Task: estimate the r²SCAN result for WIr4 (I4/m).
Answer: average DOS within approximately ±0.2 eV of the Fermi level 0.790 states/eV per atom